Calculations on CuFe2Ge2 (Pmma) with DFT (PBE) yield a magnetic moment per atom of 0.00 μB per atom.
Calculations on EuGe2-type CaSi2 (P-3m1) with r2SCAN meta-GGA yield a formation enthalpy of -0.41 eV/atom. Experiment gives CaSi2 (R-3m) a formation enthalpy of -151.04 kJ/mol, or -0.52181 eV/atom.
Calculations on IrLuAs (P-62m) with r2SCAN meta-GGA yield a theoretical density of 14.02 g cm⁻³, an energy relative to the most stable decomposition products of 85 meV atom⁻¹, an atomisation energy per atom of 5.83 eV/atom and a DOS at EF of 0.44 per eV per atom.
With PBEsol+DMFT at 600 K, we obtain for CoPO3F (P63mc) (double counting: following, kelvin: 600) a magnetic-ion PDOS normalized to the total DOS at the poorer DMFT gap edge (0 when the gap is absent or determined by a wide band) of 93 %.
Calculations on AlV2B2 (Cmmm) with r2SCAN meta-GGA yield a largest atom-resolved magnetic moment of 0.87 μB, a net magnetization of 0.50 T, an absolute spin polarisation at the Fermi level of 28 % and a lowest energy among non-FM spin configurations, referenced to FM of 59.5 meV per magnetic atom.
With PBE0, we obtain for Si3O4BrCl3 (C2) a formation enthalpy of -2.17 eV/atom.
Calculations on BaCmF6 (C2) with r2SCAN meta-GGA yield a volume per atom of 15.3 Å³/atom.
With HSE06 hybrid DFT, we obtain for CdSiAsP (I212121) a calculated band gap of 1.85 eV.
Calculations on W2TaHf2C5 (I4/mmm) with r2SCAN meta-GGA yield a theoretical density of 14.23 g cm⁻³, an energy relative to the most stable decomposition products of 212 meV atom⁻¹, an atomisation energy per atom of 7.92 eV/atom and a DOS at EF of 0.34 per eV per atom.
With r2SCAN meta-GGA, we obtain for Ti4WMoGa2 (P4/mmm) a theoretical density of 8.12 g cm⁻³, an energy relative to the most stable decomposition products of 61 meV atom⁻¹, an atomisation energy per atom of 5.09 eV/atom and a DOS at EF of 0.63 per eV per atom.
With r2SCAN meta-GGA, we obtain for K2CsAs7 (Cc) a volume per atom of 34.3 Å³/atom.
Calculations on CoGa2 (P4/mmm) with r2SCAN meta-GGA (remark: the magnetic order is undecided) yield a magnetic moment per atom of 0.00 μB per atom.
Calculations on InZr2Hf2 (Cmmm) with r2SCAN meta-GGA yield a compression modulus of 103 GPa.
With r2SCAN meta-GGA, we obtain for CaAuF7 (Imma) a volume per atom of 17.5 Å³/atom.
With HSE06 hybrid DFT, we obtain for CdNdCsTe3 (Cmcm) (remark: 4f levels left out) a calculated Eg^dir of 2.26 eV.
With HSE06 hybrid DFT, we obtain for wurtzite BN a magnetic moment per atom of 0.00 μB per atom.